[r2SCAN+rVV10] Bi(0001) on Li2CO3(001) (zabuyelite structure): equilibrium interfacial distance d0 = 3.15 Å
[r²SCAN] monoclinic La₃AuC (#12), 197Au Mössbauer parameters: quadrupolar splitting for Au = -2.61 mm/s, main component Vzz of the EFG tensor at Au = -24.3 ×10²¹ V/m², electric field gradient asymmetry η at the gold nucleus = 0.23
[r2SCAN + spin-orbit coupling] cubic FeCoGaSi (#216): orbital magnetic moment of iron with spins along c = 0.013 μ_B, mL(Fe) with spins along the a direction = 0.022 μ_B, mL(Co) with spins along the a direction = 0.019 μ_B
[r²SCAN] tetragonal LaIrAuGa₂ (#129): magnitude of CQ(Ir) = 145 MHz, position of the highest-frequency peak in the iridium NQR spectrum = 72.5 MHz, main component Vzz of the EFG tensor at Au = 1.28 ×10²¹ V/m², electric field gradient asymmetry η at the gold nucleus = 0.00, magnitude of CQ(Au) = 16.9 MHz, position of the highest-frequency peak in the gold NQR spectrum = 8.43 MHz
[r²SCAN] Ba2PdIr3O12 (R-3m): magnitude of CQ(Ir) = 547 MHz, position of the highest-frequency peak in the iridium NQR spectrum = 290 MHz
[r²SCAN] triclinic Sr₃OsO₆ (#2), 189Os Mössbauer parameters: osmium nuclear quadrupole coupling e²Qq = -13.97 mm/s, main component Vzz of the EFG tensor at Os = -19.6 ×10²¹ V/m², electric field gradient asymmetry η at the osmium nucleus = 0.05
[r²SCAN] cubic Ni₅CoSe₈ (#216): mean spins by Hirshfeld partitioning (Co) = 1.87 μB
[r²SCAN] tetragonal BaAuAl₂Sn (#107), 197Au Mössbauer parameters: quadrupolar splitting for Au = 0.64 mm/s, main component Vzz of the EFG tensor at Au = 6.06 ×10²¹ V/m², electric field gradient asymmetry η at the gold nucleus = 0.00
[HSE06 + spin-orbit coupling] tetragonal Hf₃Ir₅B₂ (#127): undoped Seebeck coefficient at 600 K = -1 μV/K, undoped Seebeck coefficient at 900 K = -3 μV/K
[r2SCAN with HSE06 band edges] tetragonal YBi(PO₄)₂ (#119), bismuth-site tin (SnBi), optimal growth conditions for forming the defect (remark: further charges may be stable): formation energy at the VBM for charge state 0 = 1.29 eV
[r2SCAN with HSE06 band edges] ZnAl2O4 spinel (Fd-3m), Al on Zn's site: (0/+) level relative to the valence band maximum = 5.92 eV
[r2SCAN+rVV10] Pm3̄n W(111) on top of R3̄m KTbS₂(0001): minimum distance across the interface d_min = 3.42 Å, interface dipole = 2.49 eV